Calculated properties

orthorhombic Cd2HgSe3 (Imm2), substitutional lithium on the mercury site (Li_Hg), 1 of 5 replaced by GGA-PBEsol (remark: doubtful: it relaxed to a cell whose proportions differ from the given one's by over 8%) → substitution energy E_sub -0.91 eV
monoclinic Li3SbO4(110) surface (P2/c), 7.6-Å-thick slab by rSCAN → calculated bandgap energy 2.11 eV
orthorhombic Pd3Cu13 (Amm2), neutral boron interstitial (B_i), 32-site supercell by optB88-vdW → near-Fermi-level density of states (DOS, window half-width ≈ 0.4 eV) 0.284 states/eV per atom
SnSi3O8 (C2), neutral Si vacancy (site 1 of 2), 24-atom cell, from the pure elements by r²SCAN → formation energy 16.62 eV
Sr3MgIn2, (110) film, about 9 Å thick, with Sn for the outermost In by r²SCAN → near-Fermi-level density of states (DOS, window half-width ≈ 0.2 eV) 0.612 states/eV per atom
cubic TaCoSi (F-43m), substitutional niobium on the tantalum site (Nb_Ta), 1 of 8 replaced by GGA-PBEsol → calculated largest eigenvalue gap in the neighborhood of the Fermi level 1.208 eV, calculated highest occupied to lowest unoccupied eigenvalue gap 1.208 eV
tetragonal ScPt2Zn (I4/mmm), neutral missing scandium atom (v_Sc), 32-site supercell by HSE → near-Fermi-level density of states (DOS, window half-width ≈ 0.4 eV) 0.238 states/eV per atom
tetragonal U2Co2In(100) surface (P4/mbm), 3.7-Å-thick slab by GGA-PBEsol → avg. NN distance r_NN 2.462 Å, film thickness measured between the outermost atomic centers 1.921 Å, shortest interatomic distance d_min 2.436 Å
monoclinic Pb2HgO2Cl2 (C2/m), atomically thin sheet, 2 layers thick by HSE → calculated bandgap energy 3.53 eV
orthorhombic Pt5NiCu6(001) surface (Immm), 11.4-Å-thick slab by HSE → calculated bandgap energy 0.00 eV
VTeSe4, atomically thin sheet by SCAN+rVV10 → IP 5.18 eV
monoclinic HfTa4VC4 (P2/m), substitutional nitrogen on the carbon site (N_C) (next to 2 Hf, 3 Ta and 1 V), 1 of 16 replaced by GGA-PBEsol → near-Fermi-level density of states (DOS, window half-width ≈ 0.4 eV) 0.346 states/eV per atom
tetragonal TiFeO4 (I-4m2) by GGA-PBEsol → near-Fermi-level density of states (DOS, window half-width ≈ 0.4 eV) 0.489 states/eV per atom, electron spin polarization in an energy window around E_F -60.96 %, maximum local spin moment 2.222 Bohr magnetons
orthorhombic Ta2O5 (Cmmm), substitutional yttrium on the tantalum site (Y_Ta), 1 of 8 replaced by BLYP (remark: doubtful: the moment doesn't fit the electron count, so bands are partly filled on this k-mesh) → total spin magnetic moment of the cell 0.958 Bohr magnetons, maximum local spin moment 0.199 Bohr magnetons
orthorhombic SnSO (Imma) by MACE-MPA-0 (machine-learned potential) → atomic volume 19.1 Å³/atom
tetragonal YNbSi(100) surface (P4/nmm), 7.9-Å-thick slab by HSE → near-Fermi-level density of states (DOS, window half-width ≈ 0.2 eV) 0.596 states/eV per atom